Simulation summary

According to DFT (r2SCAN), KHS (P2₁/m) (biaxially strained by +2.4% in the (001) plane) has a lowest q = 0 optical phonon frequency ν_opt (minus sign if imaginary) of 54.63 cm⁻¹, a relative permittivity εr (electronic contribution, averaged over directions) of 2.657 and a n∞ (orientational average) of 1.630. According to hybrid DFT (HSE06), Fe₇Al₂ (P3̄m1) (under 6 GPa pressure) (remark: doubtful: the cell isn't fully relaxed) has an atomic volume of 12.1 Å3/atom. At the rVV10 level, AuBiOSe (P4/nmm) (in the AgBiOSe lattice) (remark: without LO-TO splitting) shows a maximum zone-center phonon frequency (no LO-TO splitting) of 376 cm⁻¹. According to HSE12s, MoGeO₂ (R3̄m) (uniaxial strain ∥ [112̄0]: -2%) has an atomic volume of 11.3 Å3/atom. At the LAK level, Fr₂MoOI₅ (I4mm) (uniaxial strain ∥ [110]: -4.5%) (remark: not the ground state) shows a magnetization M of 0.11 μB/atom. At the hybrid DFT (HSE06) level, MgB₂SeS₃ (Cm) (biaxially strained by +0.75% in the (100) plane) shows a theoretical Eg (direct) of 3.165 eV, a total energy per atom referenced to zero strain of 0.745 meV per atom and an average of the two in-plane principal stresses (tension taken as positive) of 0.865 GPa. At the DFT-PBEsol level, In₂BP₃ (I4̄m2) shows a lattice parameter a of 3.746 angstrom, a unit cell dimension c of 17.15 angstrom, a density of 4.601 g/cc, an average distance from each atom to its closest neighbor of 2.302 angstrom, a shortest B–X distance (X in the first shell) of 2.130 angstrom and a longest B–neighbour distance in the first coordination sphere of 2.130 angstrom. According to MACE-MPA-0 (machine-learned potential), BaPdPt₂O₆ (Cmmm) has an enthalpy of formation of -1.08 eV/atom. At the DFT-PBEsol level, SrZn2Cl4F2 (C2/m) shows a static dielectric constant κ of 8.4. According to r2SCAN+D3(BJ), TiSnTaSe₆ (P3m1) has a theoretical band gap of 0.00 eV. According to HSEsol, TiRhNiCu (Pmmm) has an atomic volume of 12.2 Å3/atom. According to RPA@r2SCAN, Li2TlPO4 (I-42m) has an enthalpy of formation of -2.17 eV/atom. At the MACE-MPA-0 (machine-learned potential) level, Mg₂CdZn₂O₅ (R3m) shows an enthalpy of formation of -1.92 eV/atom. According to DFT-PBEsol, BeZnTe₂ (P3m1) (biaxially strained by -1.5% in the (0001) plane) has a lowest q = 0 optical phonon frequency ν_opt (minus sign if imaginary) of 50.68 cm⁻¹, an orientation-averaged phonon thermal conductivity at 300 K of 21.15 W/(m·K), a κ_lat ⊥ c at 300 K of 22.94 W/(m·K), a c-axis κ_lat at 300 K of 17.58 W/(m·K) and a Tr(κL)/3 at 300 K with zero isotopic mass variance of 23.17 W/(m·K). At the hybrid DFT (HSE06) level, Li₃NbO₄ (I4̄2m) shows a lowest q = 0 optical phonon frequency ν_opt (minus sign if imaginary) of 258.3 cm⁻¹. At the DFT-PBEsol level, La₂FeZnO₆ (R3̄) shows a lattice parameter a of 5.504 angstrom, a unit cell dimension c of 13.06 angstrom, a density of 7.200 g/cc, an average distance from each atom to its closest neighbor of 1.997 angstrom, a shortest La–X distance (X in the first shell) of 2.406 angstrom and a longest La–neighbour distance in the first coordination sphere of 2.753 angstrom.